Simulation summary

We ran r2SCAN on Mn2OCl2 [F222] and found that its largest local moment is 3.90 Bohr magnetons, its μ_0M is 0.00 T and its E(lowest non-FM order) − E(FM) is -192 meV per magnetic atom.